First-principles data

gallium zinc oxide (amorphous, 1 Ga per 1 Zn), O atom (neighbours Ga at 1.80 Å (which has 4 O), Zn at 1.94 Å (5 O), Zn at 1.96 Å (4 O)), sample 2, generated by quenching, no defect introduced, smeared by 1 eV, energy axis anchored to the peak position measured for ZnO by LAK with a full core hole on r2SCAN geometries (remark: not checked against measurements; a learned potential made the glass) -> oxygen K-edge photoabsorption cross section at peak 1 of 3 0.87 Mb, σ_peak (O K-edge, 2nd of 3 peaks) 0.66 Mb, O K-edge absorption cross section at the 3rd of 3 peaks 0.53 Mb
the reaction IrF6* → IrF5* + F* on Ir(211) precovered with 5.5 H per nm², 1.09 nm² cell by rev-vdW-DF2 (remark: this method missed its lab check on clean surfaces' barriers) -> energy barrier for the surface reaction from the adsorbed initial state 0.24 eV, transition-state energy referenced to the vapour-phase reactant -1.82 eV